Calculated properties

formula; symmetry; case; theory; energy of adsorption Ead of H bound to an anion [eV]
K2Sb4O11; C2/m; (001) surface, on: anion; r2SCAN meta-GGA; -1.50
Mg3Mo7O24(11-20) slab; R3, #146; on: anion; r2SCAN+U; -1.53